crystal	space group	system	functional	remark	result
tetragonal CaCuAsN	P4/nmm, No. 129	-	BEEF-vdW	-	D(E) averaged from about 0.2 eV below to about 0.2 eV above EF 0.223 states/eV per atom
tetragonal NiZnGe	P4/nmm, No. 129	-	r2SCAN meta-GGA	-	D(E) averaged from about 0.2 eV below to about 0.2 eV above EF 0.519 states/eV per atom; orientationally averaged unscreened plasma frequency 6.161 eV; bare in-plane plasma frequency ωp,ab 6.195 eV; c-axis Drude plasma frequency 6.092 eV; mean ρ0 × λ over crystal directions 8.604 10⁻¹⁶ Ω m²; ρ0λ within the basal plane 8.177 10⁻¹⁶ Ω m²
tetragonal Ba2N (dibarium nitride)	P4/nmm, No. 129	at the lattice parameters of Ba2O	PBEsol+D3(BJ)	-	D(E) averaged from about 0.2 eV below to about 0.2 eV above EF 0.742 states/eV per atom
V2Al3	C2/m	-	DFT-LDA	-	D(E) averaged from about 0.2 eV below to about 0.2 eV above EF 0.414 states/eV per atom
orthorhombic YPd	Cmcm, No. 63	-	r2SCAN meta-GGA	-	D(E) averaged from about 0.2 eV below to about 0.2 eV above EF 0.650 states/eV per atom; ⟨vF⟩ 4.851 10⁵ m/s; orientationally averaged unscreened plasma frequency 4.792 eV; mean ρ0 × λ over crystal directions 12.38 10⁻¹⁶ Ω m²
trigonal Mo3RuN4	P-3m1, No. 164	-	r2SCAN meta-GGA	-	D(E) averaged from about 0.2 eV below to about 0.2 eV above EF 0.634 states/eV per atom
orthorhombic Mn2RhB2	Cmmm, No. 65	-	MGGAC	-	D(E) averaged from about 0.2 eV below to about 0.2 eV above EF 0.351 states/eV per atom; spin polarisation of the electronic states near the Fermi level 38.77 %; maximum spin magnetic moment on a single atom 3.306 Bohr magnetons
orthorhombic GaAlNAs	P2221, No. 17	(010) biaxial strain, ε = +1%	OFR2	doubtful: the average over energy may be far from the value at the Fermi level itself, and can even change the other way	D(E) averaged from about 0.2 eV below to about 0.2 eV above EF 0.165 states/eV per atom
Nb2Si	I4/mcm	on the lattice of Mo2Si	LDA (VWN)	-	D(E) averaged from about 0.2 eV below to about 0.2 eV above EF 0.671 states/eV per atom
hexagonal Zn4Pt2InAl	P-6m2, No. 187	-	r²SCAN+SOC	-	D(E) averaged from about 0.2 eV below to about 0.2 eV above EF 0.233 states/eV per atom
1T-titanium(IV) telluride	-	-	HISS	-	D(E) averaged from about 0.2 eV below to about 0.2 eV above EF 0.258 states/eV per atom; ⟨vF⟩ 4.493 10⁵ m/s
cubic WMnFeAl	F-43m, No. 216	(001) biaxial strain, ε = -1%	optB88-vdW	-	D(E) averaged from about 0.2 eV below to about 0.2 eV above EF 0.219 states/eV per atom; ⟨vF⟩ 2.201 10⁵ m/s; strain energy per atom 3.789 meV/atom; direction-averaged in-plane stress σip (positive for tension) -4.822 GPa
hexagonal Nb4InC2Te	P-6m2, No. 187	-	vdW-DF-cx	-	D(E) averaged from about 0.2 eV below to about 0.2 eV above EF 0.514 states/eV per atom
Pb3Be2S5	R-3m	-	HSE06 hybrid DFT	-	D(E) averaged from about 0.2 eV below to about 0.2 eV above EF 0.047 states/eV per atom
hexagonal ScZn3	P63/mmc, No. 194	-	vdW-DF-cx	-	D(E) averaged from about 0.2 eV below to about 0.2 eV above EF 0.485 states/eV per atom
tetragonal VRuCo2	P4/mmm, No. 123	-	rSCAN	-	D(E) averaged from about 0.2 eV below to about 0.2 eV above EF 0.904 states/eV per atom; ⟨vF⟩ 3.455 10⁵ m/s
orthorhombic LaZn2GaAl	Imm2, No. 44	-	HSE06 hybrid DFT	-	D(E) averaged from about 0.2 eV below to about 0.2 eV above EF 0.219 states/eV per atom
tetragonal BaFeRhP2	I-4m2, No. 119	-	BLYP	-	D(E) averaged from about 0.2 eV below to about 0.2 eV above EF 0.434 states/eV per atom
monoclinic Pd5Ge	C2/m, No. 12	-	r2SCAN meta-GGA	-	D(E) averaged from about 0.2 eV below to about 0.2 eV above EF 0.550 states/eV per atom
monoclinic Pb5C2Ge3	Cm, No. 8	-	r2SCAN meta-GGA	-	D(E) averaged from about 0.2 eV below to about 0.2 eV above EF 0.131 states/eV per atom
tetragonal HfV2N	P4/nmm, No. 129	-	GGA-PBEsol	-	D(E) averaged from about 0.2 eV below to about 0.2 eV above EF 0.822 states/eV per atom
rhombohedral CoPtH6	R-3, No. 148	-	rSCAN	-	D(E) averaged from about 0.2 eV below to about 0.2 eV above EF 0.073 states/eV per atom; spin polarisation of the electronic states near the Fermi level 99.86 %; maximum spin magnetic moment on a single atom 1.024 Bohr magnetons
SrNiZnGa	R3m	on the lattice of SrAgZnGa	r2SCAN meta-GGA	-	D(E) averaged from about 0.2 eV below to about 0.2 eV above EF 0.581 states/eV per atom; ⟨vF⟩ 4.682 10⁵ m/s
tetragonal Mg2ZrPd	P4/mmm, No. 123	-	HSE12	-	D(E) averaged from about 0.2 eV below to about 0.2 eV above EF 0.674 states/eV per atom
Si3C	P3m1	at 15 GPa	SCAN	-	D(E) averaged from about 0.2 eV below to about 0.2 eV above EF 0.231 states/eV per atom; ⟨vF⟩ 6.293 10⁵ m/s
cubic Rb2NaBaF6	Fm-3m, No. 225	-	GGA-PBEsol	doubtful: the average over energy may be far from the value at the Fermi level itself, and can even change the other way	D(E) averaged from about 0.2 eV below to about 0.2 eV above EF 1.231 states/eV per atom
orthorhombic TiV2Sn	Ama2, No. 40	at the lattice parameters of TiNb2Sn	r2SCAN meta-GGA	doubtful	D(E) averaged from about 0.2 eV below to about 0.2 eV above EF 0.989 states/eV per atom; spin polarisation of the electronic states near the Fermi level -24.67 %; maximum spin magnetic moment on a single atom 1.818 Bohr magnetons
hexagonal LaN (lanthanum mononitride)	P63/mmc, No. 194	at the lattice parameters of YN	GGA-PBEsol	-	D(E) averaged from about 0.2 eV below to about 0.2 eV above EF 0.281 states/eV per atom; ⟨vF⟩ 3.862 10⁵ m/s
orthorhombic La2ZnIn	Pmm2, No. 25	-	GGA-PBEsol	-	D(E) averaged from about 0.2 eV below to about 0.2 eV above EF 0.850 states/eV per atom; ⟨vF⟩ 2.630 10⁵ m/s; arithmetic mean of the Voigt and Reuss shear moduli 20.94 GPa; aggregate Young's modulus Y (VRH) 53.29 GPa; orientationally averaged unscreened plasma frequency 2.846 eV; mean ρ0 × λ over crystal directions 18.70 10⁻¹⁶ Ω m²
SnSi3	Cmcm	-2% biaxial strain in the (001) plane	DFT-LDA	-	D(E) averaged from about 0.2 eV below to about 0.2 eV above EF 0.087 states/eV per atom; strain energy per atom 8.582 meV/atom; direction-averaged in-plane stress σip (positive for tension) -3.172 GPa
orthorhombic NbWMo4	Cmmm, No. 65	-	HISS	-	D(E) averaged from about 0.2 eV below to about 0.2 eV above EF 0.359 states/eV per atom
Ca2CuO3	Immm	-3% uniaxial strain along [100], other dimensions held	GGA-PBEsol	-	D(E) averaged from about 0.2 eV below to about 0.2 eV above EF 0.115 states/eV per atom; strain energy per atom 6.666 meV/atom; σ (uniaxial, tension positive) -6.002 GPa